Simulation summary

According to PBE0, rhombohedral MgHfO$_{3}$ (magnesium hafnate) (space group R$\bar{3}$, rhombohedral) has a calculated band gap of 7.53 eV.
At the r2SCAN level, cubic Li$_{3}$SbO$_{4}$ (lithium orthoantimonate) (space group I$\bar{4}$3m, cubic) shows a calculated band gap of 3.47 eV.